crystal	space group	system	theory	remark	strain perpendicular to the (001) plane [%]
tetragonal Na2HgSe2	No. 139	+1.6% biaxial strain in the (001) plane	r²SCAN	-	-0.266
Ga2AlP3	I-4m2	+1.5% biaxial strain in the (001) plane	r²SCAN	-	-1.351
tetragonal Hf3ZrSn2	No. 115	-0.5% biaxial strain in the (001) plane	r²SCAN	-	0.397
In2Te5	I4/m	-1.5% biaxial strain in the (001) plane	r²SCAN	-	0.445
SrMgPtGe2	I-4m2	+2.25% biaxial strain in the (001) plane	r²SCAN	-	-1.690
monoclinic PdSeO3 (palladium selenite)	No. 11	-1.6% biaxial strain in the (001) plane	r2SCAN+rVV10	doubtful: the result may have an error that comes from the set-up or the analysis	2.482
tetragonal Hf4RhZn	No. 123	+1% biaxial strain in the (001) plane	r²SCAN	-	-1.147
tetragonal YFe2Ga2C	No. 123	-3% biaxial strain in the (001) plane	r²SCAN	-	2.362